VCoB3 (space group Cmcm) by r²SCAN => root mean square displacement (RMSD) of B along the crystallographic a axis at 298 K 0.063 Å, √⟨u_b²⟩ of B at 298 K 0.056 Å, r.m.s. amplitude of thermal vibration of B along the c-axis at T = 298 K 0.055 Å
BaBAsS4 (space group Pnma) by r²SCAN+rVV10 => root mean square displacement (RMSD) of Ba along the crystallographic a axis at 298 K 0.123 Å, √⟨u_b²⟩ of Ba at 298 K 0.132 Å, r.m.s. amplitude of thermal vibration of Ba along the c-axis at T = 298 K 0.119 Å, root mean square displacement (RMSD) of B along the crystallographic a axis at 298 K 0.124 Å, √⟨u_b²⟩ of B at 298 K 0.098 Å, r.m.s. amplitude of thermal vibration of B along the c-axis at T = 298 K 0.117 Å
ScRbHBP₂O₉ (space group P1̄) by r²SCAN => root mean square displacement (RMSD) of Rb along the crystallographic a axis at 298 K 0.102 Å, √⟨u_b²⟩ of Rb at 298 K 0.126 Å, r.m.s. amplitude of thermal vibration of Rb along the c-axis at T = 298 K 0.125 Å, root mean square displacement (RMSD) of Sc along the crystallographic a axis at 298 K 0.072 Å, √⟨u_b²⟩ of Sc at 298 K 0.078 Å, r.m.s. amplitude of thermal vibration of Sc along the c-axis at T = 298 K 0.078 Å
SrSi2O5 (space group Cmce) by r²SCAN => root mean square displacement (RMSD) of Sr along the crystallographic a axis at 298 K 0.066 Å, √⟨u_b²⟩ of Sr at 298 K 0.070 Å, r.m.s. amplitude of thermal vibration of Sr along the c-axis at T = 298 K 0.098 Å, root mean square displacement (RMSD) of Si along the crystallographic a axis at 298 K 0.055 Å, √⟨u_b²⟩ of Si at 298 K 0.055 Å, r.m.s. amplitude of thermal vibration of Si along the c-axis at T = 298 K 0.061 Å
La₂Ba₂O₅ (space group Pnma) by r²SCAN => root mean square displacement (RMSD) of O along the crystallographic a axis at 298 K 0.129 Å, √⟨u_b²⟩ of O at 298 K 0.126 Å, r.m.s. amplitude of thermal vibration of O along the c-axis at T = 298 K 0.121 Å
Mg₁₀Si₃O₁₄F₄ (space group Pnnm) by r²SCAN => root mean square displacement (RMSD) of Mg along the crystallographic a axis at 298 K 0.066 Å, √⟨u_b²⟩ of Mg at 298 K 0.069 Å, r.m.s. amplitude of thermal vibration of Mg along the c-axis at T = 298 K 0.068 Å, root mean square displacement (RMSD) of Si along the crystallographic a axis at 298 K 0.058 Å, √⟨u_b²⟩ of Si at 298 K 0.054 Å, r.m.s. amplitude of thermal vibration of Si along the c-axis at T = 298 K 0.052 Å
Sr₆InCrB₆O₁₈ (space group R3̄) by r²SCAN+U => r.m.s. amplitude of thermal vibration of B along the c-axis at T = 298 K 0.071 Å, square root of the mean-square displacement (MSD) of B along an axis normal to c at 298 K 0.076 Å, r.m.s. amplitude of thermal vibration of O along the c-axis at T = 298 K 0.081 Å, square root of the mean-square displacement (MSD) of O along an axis normal to c at 298 K 0.090 Å
CuMg₂P₂O₈ (space group P1̄) by r²SCAN => root mean square displacement (RMSD) of Cu along the crystallographic a axis at 298 K 0.067 Å, √⟨u_b²⟩ of Cu at 298 K 0.077 Å, r.m.s. amplitude of thermal vibration of Cu along the c-axis at T = 298 K 0.092 Å, root mean square displacement (RMSD) of Mg along the crystallographic a axis at 298 K 0.088 Å, √⟨u_b²⟩ of Mg at 298 K 0.082 Å, r.m.s. amplitude of thermal vibration of Mg along the c-axis at T = 298 K 0.076 Å
Ca3Ga2N4 (space group C2/m) by r²SCAN => root mean square displacement (RMSD) of N along the crystallographic a axis at 298 K 0.077 Å, √⟨u_b²⟩ of N at 298 K 0.074 Å, r.m.s. amplitude of thermal vibration of N along the c-axis at T = 298 K 0.076 Å
InLiGeO₄ (space group Pnma) by r²SCAN => root mean square displacement (RMSD) of Ge along the crystallographic a axis at 298 K 0.067 Å, √⟨u_b²⟩ of Ge at 298 K 0.072 Å, r.m.s. amplitude of thermal vibration of Ge along the c-axis at T = 298 K 0.063 Å, root mean square displacement (RMSD) of O along the crystallographic a axis at 298 K 0.086 Å, √⟨u_b²⟩ of O at 298 K 0.091 Å, r.m.s. amplitude of thermal vibration of O along the c-axis at T = 298 K 0.079 Å
In₂SrS₄ (space group Cccm) by r²SCAN+rVV10 => root mean square displacement (RMSD) of Sr along the crystallographic a axis at 298 K 0.128 Å, √⟨u_b²⟩ of Sr at 298 K 0.113 Å, r.m.s. amplitude of thermal vibration of Sr along the c-axis at T = 298 K 0.104 Å, root mean square displacement (RMSD) of In along the crystallographic a axis at 298 K 0.087 Å, √⟨u_b²⟩ of In at 298 K 0.126 Å, r.m.s. amplitude of thermal vibration of In along the c-axis at T = 298 K 0.125 Å
KSrAsO4·8H2O (space group I41md) by r²SCAN => r.m.s. amplitude of thermal vibration of As along the c-axis at T = 298 K 0.101 Å, square root of the mean-square displacement (MSD) of As along an axis normal to c at 298 K 0.093 Å, r.m.s. amplitude of thermal vibration of O along the c-axis at T = 298 K 0.152 Å, square root of the mean-square displacement (MSD) of O along an axis normal to c at 298 K 0.133 Å
Cu2FeGeSe4 (space group I-42m) by r²SCAN => r.m.s. amplitude of thermal vibration of Cu along the c-axis at T = 298 K 0.130 Å, square root of the mean-square displacement (MSD) of Cu along an axis normal to c at 298 K 0.126 Å, r.m.s. amplitude of thermal vibration of Fe along the c-axis at T = 298 K 0.115 Å, square root of the mean-square displacement (MSD) of Fe along an axis normal to c at 298 K 0.105 Å, r.m.s. amplitude of thermal vibration of Ge along the c-axis at T = 298 K 0.096 Å, square root of the mean-square displacement (MSD) of Ge along an axis normal to c at 298 K 0.095 Å
ErKO₂ (space group R3̄m) by r²SCAN => r.m.s. amplitude of thermal vibration of K along the c-axis at T = 298 K 0.094 Å, square root of the mean-square displacement (MSD) of K along an axis normal to c at 298 K 0.109 Å, r.m.s. amplitude of thermal vibration of Er along the c-axis at T = 298 K 0.074 Å, square root of the mean-square displacement (MSD) of Er along an axis normal to c at 298 K 0.059 Å, r.m.s. amplitude of thermal vibration of O along the c-axis at T = 298 K 0.081 Å, square root of the mean-square displacement (MSD) of O along an axis normal to c at 298 K 0.075 Å
Ca₂SrF₆ (space group I4/mmm) by r²SCAN => r.m.s. amplitude of thermal vibration of Sr along the c-axis at T = 298 K 0.078 Å, square root of the mean-square displacement (MSD) of Sr along an axis normal to c at 298 K 0.079 Å, r.m.s. amplitude of thermal vibration of Ca along the c-axis at T = 298 K 0.082 Å, square root of the mean-square displacement (MSD) of Ca along an axis normal to c at 298 K 0.082 Å, r.m.s. amplitude of thermal vibration of F along the c-axis at T = 298 K 0.097 Å, square root of the mean-square displacement (MSD) of F along an axis normal to c at 298 K 0.098 Å
Ba3TmRu2O9 (space group P63/mmc) by r²SCAN => r.m.s. amplitude of thermal vibration of Ba along the c-axis at T = 298 K 0.096 Å, square root of the mean-square displacement (MSD) of Ba along an axis normal to c at 298 K 0.085 Å, r.m.s. amplitude of thermal vibration of Tm along the c-axis at T = 298 K 0.057 Å, square root of the mean-square displacement (MSD) of Tm along an axis normal to c at 298 K 0.060 Å, r.m.s. amplitude of thermal vibration of Ru along the c-axis at T = 298 K 0.055 Å, square root of the mean-square displacement (MSD) of Ru along an axis normal to c at 298 K 0.057 Å